DFT results

[r2SCAN] Ta substituting for Al at the Σ3 (111)[11̄0] symmetric tilt grain boundary in NiAl with the CsCl structure, areal solute density 1/0.57 nm⁻² (remark: not checked against measurements; the fracture surfaces are metastable): Rice-Wang change in work of separation per solute atom, solute at its most stable site on either fracture surface (negative if embrittling) = 0.09 eV, areal change in separation energy caused by the solute, for the most favorable site on either fracture surface = 0.03 J m-2, free-surface segregation energy ΔE_seg^FS in NiAl, relative to the solute on a substitutional bulk site, for the most stable site on either fracture surface (negative = segregation favored) = -0.62 eV
[PBEsol] interstitial N at the metastable form of the coincidence interface of Si-terminated NiSi2(111) with N-terminated TiN(111), one solute atom per 0.88 nm², matched at 7:12 surface cells, rotated by 10.9°, TiN strained by -2.8% and -2.8% (remark: the same calculation in r2SCAN missed its lab check; an idealized interface, with no sites tried inside the TiN; the clean interface may be only metastable; the fracture surfaces are metastable; the conductor would break within itself first): Rice-Wang ΔW_sep per solute, solute retained on the cleaved NiSi₂ surface (< 0 embrittling) = -0.39 eV
[rev-vdW-DF2] Ti at the coincidence interface of Cu(111) with two sheets of 2H-MoS2, areal solute density 1/1.04 nm⁻², commensurate 19:12 surface cells, θ = 6.6°, ε(MoS₂) = -0.2%, -0.2% (remark: the same calculation in r2SCAN missed its lab check; an idealized interface, with no sites tried inside the MoS2): change in Griffith work of interfacial separation per solute atom (Rice-Wang, negative if embrittling), solute on the copper fracture surface = 0.40 eV
[PBEsol] Mg at the Cu(111)/N-terminated wurtzite AlN(0001̄) coincidence interface, areal solute density 1/0.72 nm⁻², commensurate 13:9 surface cells, θ = 13.9°, ε(AlN) = -2.2%, -2.2% (remark: the same calculation in r2SCAN missed its lab check; an idealized interface, with no sites tried inside the AlN; the cell's two interfaces act on each other across the thin layer; the fracture surfaces are metastable; the conductor would break within itself first): change in Griffith work of interfacial separation per solute atom (Rice-Wang, negative if embrittling), solute on the copper fracture surface = 0.75 eV
[r2SCAN] As at the Σ17 (530)[001] symmetric tilt boundary in bcc Mo, areal solute density 1/0.87 nm⁻² (remark: only its sign was checked against measurements): Rice-Wang change in work of separation per solute atom, solute at its most stable site on either fracture surface (negative if embrittling) = -2.44 eV, areal change in separation energy caused by the solute, for the most favorable site on either fracture surface = -0.45 J m-2
[r2SCAN] Mo at the coincidence interface of Rh(111) with N-terminated WC-type TaN(0001), one solute atom per 1.00 nm², matched at 16:13 surface cells, rotated by 13.9°, TaN strained by 1.5% and 1.5% (remark: this method missed its lab check; an idealized interface, with no sites tried inside the TaN; the host has moments that may be an artifact; the fracture surfaces are metastable): change in Griffith work of interfacial separation per solute atom (Rice-Wang, negative if embrittling), solute on the rhodium fracture surface = 0.03 eV, solute-induced change in work of separation, with the solute on the Rh side after fracture = 0.00 J m-2
[PBEsol] interstitial B atom at the Σ11 (113)[11̄0] symmetric tilt boundary of fluorite-structured NiSi₂, areal solute density 1/0.72 nm⁻² (remark: not checked against measurements; may depend strongly on the coverage; the cut leaves faces that lie above the crystal's plain ones): Rice-Wang change in work of separation per solute atom, solute at its most stable site on either fracture surface (negative if embrittling) = 0.27 eV
[RPBE] Sn substituting for Al at the Σ5 (310)[001] symmetric tilt grain boundary in CsCl-type RhAl, one solute atom per 0.84 nm² (remark: not checked against measurements): Rice-Wang change in work of separation per solute atom, solute left in its as-cleaved position (negative if embrittling) = -0.09 eV
[r2SCAN] platinum at the coincidence-lattice interface between the (110) face of Mo and the (001) face of TiN, areal solute density 1/0.84 nm⁻², commensurate 12:10 surface cells, θ = 26.2°, ε(TiN) = -1.9%, -4.1% (remark: this method missed its lab check; an idealized interface, with no sites tried inside the TiN; the fracture surfaces are metastable): Rice-Wang ΔW_sep per solute, solute retained on the cleaved TiN surface (< 0 embrittling) = 2.49 eV, ΔW_sep (solute on the TiN fracture surface) = 0.47 J m-2
[RPBE] fcc Cu Σ7 (321)[1̄11] symmetrical tilt boundary containing Ru, areal solute density 1/0.96 nm⁻² (remark: only its sign in r2SCAN was checked against measurements): Rice-Wang change in work of separation per solute atom, solute at its most stable site on either fracture surface (negative if embrittling) = -0.01 eV
[r2SCAN] P substituting for Si at the coincidence interface of tetragonal MoSi₂(110) with TiN(001), areal solute density 1/1.06 nm⁻², commensurate 6:12 surface cells, θ = 1.7°, ε(TiN) = 2.7%, -3.8% (remark: this method missed its lab check; an idealized interface, with no sites tried inside the TiN): Rice-Wang ΔW_sep per solute, solute retained on the cleaved MoSi₂ surface (< 0 embrittling) = 0.27 eV, ΔW_sep (solute on the MoSi₂ fracture surface) = 0.04 J m-2
[PBEsol] Ag substituting for Ir at the Σ3 (112)[11̄0] symmetric tilt grain boundary in IrAl with the CsCl structure, areal solute density 1/0.88 nm⁻² (remark: not checked against measurements): Rice-Wang change in work of separation per solute atom, solute at its most stable site on either fracture surface (negative if embrittling) = -1.16 eV